Computed values

aqueous conversion of [Pb(CH2N5)2(H2O)3] (roughly square pyramidal, singlet, ligand bound by 2 ring N) to [Pb(CH2N5)2(H2O)2] (seesaw, singlet, ligand bound by 2 ring N), balanced by liquid water; ligand, in any protonation state: 5-aminotetrazolate; r2SCAN-D4/SMD//B3LYP-D4 with no outer waters (remark: not checked against measurements); standard Gibbs energy change at 25 °C -8.5 kJ/mol
hydroxylated m-ZrO2(-111) surface bearing 2.3 terminal and 2.3 bridging OH plus 2.3 H2O per nm², reaction O-H* + AlMe2(OiPr) → O-AlMe(OiPr)* + CH4 (first ligand exchange), in-plane supercell area 1.33 nm²; ωB97M-V//r2SCAN+rVV10 (remark: r2SCAN+rVV10 missed its lab check on barriers; other bonds change too); activation barrier (from the adsorbed state) 0.74 eV
metathesis reaction TiF4 + BBr3 → TiBrF3 + BBr2F in the gas phase; ωB97X-D3(BJ); Ti-F distance (reacting bond in the first reactant) 1.74 Å; Ti-F Mayer bond order (reacting bond in the first reactant) 0.98; Hirshfeld charge on the Ti in the first reactant 0.84 e; B-Br distance (reacting bond in the second reactant) 1.89 Å; B-Br Mayer bond order (reacting bond in the second reactant) 1.38; Hirshfeld charge on the B in the second reactant 0.09 e
β-silicon carbide, C_Si–Al_Si center, most stable geometry for each charge state; DFT-HSE06 (remark: not checked against measurements); transition level above the valence band top at a hydrostatic volume change of -1.5% (0/-1) 0.472 eV; transition level above the valence band top at a hydrostatic volume change of +1.5% (0/-1) 0.473 eV; transition level above the valence band top at -2% biaxial strain in the (001) plane in the most favourable orientation (0/-1) 0.441 eV; transition level above the valence band top at +2% biaxial strain in the (001) plane in the most favourable orientation (0/-1) 0.382 eV; transition level above the valence band top at -1% strain under uniaxial stress along [110] in the most favourable orientation (0/-1) 0.431 eV; transition level above the valence band top at +1% strain under uniaxial stress along [110] in the most favourable orientation (0/-1) 0.442 eV
elementary step *CH3OH → *CH2OH + *H on the Si/Ti-terminated (131) facet of TiSi2 (C54 structure, a < b < c); harmonic transition-state theory on rev-vdW-DF2 (remark: this method missed its lab check on barriers; the barrier may be too low, as DFT didn't follow the whole path); log10 of the forward rate constant in s⁻¹ (200 °C) 2.1; log10 of the forward rate constant in s⁻¹ (300 °C) 3.8; log10 of the forward rate constant in s⁻¹ (400 °C) 5.0; log10 of the backward rate constant in s⁻¹ (300 °C, per site at unit coverages) 6.8; log10 of the reaction probability per collision from the gas (300 °C) -1.2
(V_N + 2H) defect near the interface of Si3N4 on the polar surfaces of Al0.25Ga0.75N, interface 1, a-Si3N4 on the metal face of Al0.25Ga0.75N(0001), 1.2 Å into the Si3N4; DFT-r2SCAN (remark: one site in one model; shallow levels aren't counted; the defect moves or rebonds away from this site); stable charge with the Fermi level at the VBM of Al0.25Ga0.75N 3 e; stable charge with the Fermi level at the CBM of Al0.25Ga0.75N -1 e
reaction Ru(Me-amd)2(CO)2* → Ru(Me-amd)(CO)2* + Me-amd* on Ru(0001) precovered with 5.0 O per nm², 1.59 nm² cell, Me-amd: N,N'-dimethylacetamidinate; harmonic transition-state theory on RPBE//rev-vdW-DF2 (remark: may be too fast, as any rise to the separated fragments isn't counted); log10 of the reaction probability per collision from the gas (300 °C, if the layer doesn't block it) -18.6
clean Ir(111) surface, band of the Ir-H stretch of IrH bonded to 9 Ir (one mode per cell) at the reacting site before the step Cl* + H* → HCl (earlier: HCl dissociates at a bond to H), 1.0 nm² per periodic cell; r2SCAN+rVV10 (remark: such values missed their lab check in r2SCAN+rVV10); harmonic wavenumber 2192 cm-1; anharmonic wavenumber (Morse estimate) 2108 cm-1; harmonic wavenumber with D in place of H 1554 cm-1
polar orthorhombic hafnium oxide [Pca21], O_i–Ti_Hf center, charge -1, spin 1/2, about C1 symmetry, nucleus: O with 2 Hf at 2.02 to 2.10 Å and 1 Ti at 2.14 Å, 4.0 Å from the atom with the most spin; DFT-HSE06 (remark: this charge is never the stable one; the electron may be partly the host's own); principal ¹⁷O hyperfine value (smallest in size) 0.02 MHz; principal ¹⁷O hyperfine value (middle in size) -0.12 MHz; principal ¹⁷O hyperfine value (largest in size) -17.8 MHz; core-polarization part of the isotropic ¹⁷O hyperfine coupling 4.82 MHz
β-Si3N4(0001) terminated with 6.0 NH2 and 6.0 NH groups per nm², reaction N-H* + As(NMe2)3 → N-As(NMe2)2* + HNMe2 (first ligand exchange), A_cell = 1.50 nm²; r2SCAN+rVV10 (remark: not checked against measurements; includes a rearrangement after desorption); desorption energy of the gaseous product -1.02 eV
hydroxyl-terminated α-Al2O3(0001) at a bridging OH coverage of 15.3 nm⁻², C atom (in C3NiO3; bonded to O and Ni; one of 3 alike) of the adsorbed product of the step Ni(CO)4 → Ni(CO)3* + CO, surface coverage 0.73 nm⁻²; r2SCAN+rVV10 (remark: the product may have lower forms); bond length C-O 1.15 Å; bond length C-Ni 1.78 Å; height above the adsorbate-free surface's top heavy atom 2.6 Å
bare, unpassivated (111) Cu2O, C atom (in C2H5; bonded to 3 H and C) of reacted AlEt3 (split into C4H10Al (on Cu and O) and C2H5O (with O from the slab, with no bond to the surface)), surface coverage 0.81 nm⁻²; PBEsol ΔSCF on r2SCAN+rVV10 geometries (remark: not checked against measurements; another termination may be more stable; the surface is metastable, as it has a lower form; other products may be lower); core-level C 1s binding-energy shift (relative to C bonded to 3 H and C in gaseous AlEt3) -0.41 eV
(NH2 + H)/Si(100)-(2×1) at one pair per dimer with all NH2 along the same edge of the row, reaction N-H* + Ti(NMe2)4 → N-Ti(NMe2)3* + HNMe2 (first ligand exchange), A_cell = 1.18 nm²; r2SCAN+rVV10; change in the cell's outward dipole (at the transition state, from the surface before the step) 0.29 e Å; Hirshfeld charge of the reacting H atom (at the transition state) 0.04 e; Hirshfeld charge of the reacting Ti atom (at the transition state) 0.87 e; change in the cell's outward dipole (after the step, with any gaseous product gone, from the surface before the step) 0.33 e Å
zinc blende AlN with As on 2.08% of the anion sites, stress-free, Al48N47As cell; DFT-PBEsol (remark: not checked against measurements); energy relative to the wurtzite phase 41.7 meV per formula unit
bilayer of a-Al2O3 on top of a-SiO2, O atom (bonded to 2 Si at 1.61 to 1.62 Å with an angle of 122°; 3.4 Å from the defect's centre; 1.7 Å into the amorphous SiO2 from the interface) at interstitial H (charge -1; 3.8 Å into the amorphous SiO2 from the interface) in a stack; r2SCAN ΔSCF on HSE06 geometries (remark: atoms' shifts narrowly missed their lab check; one small model of the interface; atoms move off their sites; includes this model's interface dipole; not converged with the cell's size); core-level O 1s binding-energy shift (relative to the mean line inside the amorphous Al2O3 without the defect) -0.45 eV
O vacancy with added H and F near the interface of Al2O3 on GaN(0001), a-Al2O3/GaN(0001) Ga-face, interface 1, 0.8 Å into the a-Al2O3; TASK (remark: one site in one model; a metastable level in HSE06; the same calculation in HSE06 missed its lab check); transition level above valence band of GaN (+2/+1) 3.08 eV; transition level above valence band of GaN (+1/0) 0.60 eV